First-principles data

Task: estimate the HSE06@PBE result for HfN4Sr2Zr (#12) (uniaxial strain ε = +4.5% along [100]).
Answer: calculated direct gap E_g,dir 1.501 eV

Q: What does revTPSS give for ZrTaCSi (R3m)?
A: The D(E) averaged from about 0.2 eV below to about 0.2 eV above E_F is 0.672 states/eV per atom and the mean magnitude of the group velocity on the Fermi surface is 3.855 10⁵ m/s.